Computed values

formula; space group; system; functional; remark; result
tin mercury sulfide (Sn2HgS3); I4/mmm, tetragonal; -; GGA-PBEsol; -; ΔE_f -0.34 eV/atom
Ga6AlN3P4; R3m; neutral N vacancy (site 2 of 3), 56-atom cell, from the pure elements; GGA-PBEsol; doubtful; formation enthalpy 2.27 eV
Al8C3N4; R-3m; Cu substituting for Al (next to 1 C and 3 N), 1 in 24; HSE; -; "average DOS within approximately ±0.4 eV of the Fermi level 0.080 states/eV per atom; spin polarization around the Fermi energy -34.58 %; total spin magnetic moment of the cell 2.136 Bohr magnetons; maximum site-projected spin moment 0.555 Bohr magnetons"
niobium palladium silicide (NbPdSi); P-62m, hexagonal; (10-10) facet, 9.2 Å thick film; HSE; doubtful: it includes the strain energy of another functional's geometry; surface formation energy 2.08 J/m^2
CsCrP2S7; C2; As substituting for S (site 1 of 4), 1 in 28; SOGGA; -; maximum site-projected spin moment 2.805 Bohr magnetons
lanthanum iron carbide (La3FeC3); Cmcm, orthorhombic; -; PBEsol+DMFT; -; "maximum long-time d-shell magnetic moment in the paramagnetic phase 0.469 Bohr magnetons; largest instantaneous d-shell magnetic moment 1.755 Bohr magnetons; quasiparticle mass renormalisation 1.342"
Bi3SbSe6(010) surface; P2_1/m, monoclinic; 4.1 Å thick film; MACE-MPA-0 (machine-learned potential); -; surface formation energy 0.20 J/m^2
Cu3GeO4; Pmn2_1, orthorhombic; -; HSE; -; net magnetic moment μ 0.12 μ_B/atom
Sc2Ag3Ga2 intermetallic; Cmmm, orthorhombic; (110) facet, 12.0 Å thick film; HSE; -; average DOS within approximately ±0.2 eV of the Fermi level 0.416 states/eV per atom
UBC; Cmcm; (100) surface, 9.0 Å film; GGA-PBEsol; -; work function Φ 3.48 eV
BeCN2; I-42d, tetragonal; B_Be center, 1 out of 12; GGA-PBEsol; -; "total spin magnetic moment of the cell 1 Bohr magnetons; maximum site-projected spin moment 0.052 Bohr magnetons"
SrGaAlS4; P4/nbm; Sn substituting for Al, 1 in 4; r²SCAN; -; "computed widest DOS gap near the Fermi level E_F 2.270 eV; computed occupied-unoccupied gap 0.457 eV"
Rh4Ni intermetallic; C2/m, monoclinic; -; GGA-PBEsol; -; "longitudinal wave velocity of the polycrystalline aggregate 6.365 km s⁻¹; transverse sound velocity v_t of the polycrystalline aggregate 3.606 km s⁻¹; θ_D from elastic constants 507.9 K"
Au2Ca2PSb(11-20) surface; P3m1, trigonal; 4.4 Å thick film; rev-vdW-DF2; -; electron affinity χ 3.14 eV
scandium molybdenum nitride (Sc7MoN8); P4/mmm, tetragonal; large pair separation; BEEF-vdW; doubtful: it includes the strain energy of another functional's geometry; pair interaction energy (negative = attractive) -0.118 eV
rubidium yttrium indium chloride (RbYIn2Cl6); R3, rhombohedral; neutral Vac_In center (site 1 of 2), 30-site supercell, all Δμ = 0 relative to the elemental phases; AM05; doubtful: it includes the strain energy of another functional's geometry; formation enthalpy 1.37 eV
beryllium zinc sulfide (BeZn2S3); Imm2, orthorhombic; (010) facet, 16.5 Å thick film; HSE; -; computed energy band gap 3.96 eV
hafnium rhodium arsenide (HfRhAs); P-62m, hexagonal; -; GGA-PBEsol; without LO-TO splitting; ω_max(Γ) 252 cm⁻¹
Ge2SSe; Pmc2_1, orthorhombic; atomically thin sheet, layer count 4; rev-vdW-DF2; doubtful; electron affinity χ 3.70 eV
Ta2W2SSe7; Pm; -; r2SCAN+rVV10+SOC; -; average DOS within approximately ±0.4 eV of the Fermi level 0.422 states/eV per atom
antifluorite Mg2Ge; Fm-3m, cubic; -; LDA; -; V/N 20.9 A^3/atom
hafnium vanadium oxide (HfV3O8); Pmmm, orthorhombic; -; r²SCAN; -; "unit-cell parameter a 3.051 Å; unit-cell edge length b 6.409 Å; cell parameter along the c axis 6.455 Å"
Nb3Cd2 intermetallic; Fmmm, orthorhombic; -; r²SCAN; -; V/N 19.2 A^3/atom
Ba; -; (0001) film, about 14 Å thick, with Sr for the outermost Ba; HSE; -; work function Φ 2.40 eV